Simulation summary

With r2SCAN meta-GGA, we obtain for Sr3PtAu2 in Cmmm a color coordinate L* of 72, a color coordinate a* of 1, a yellowness (b*) of 0.00 and a chroma C* of 1.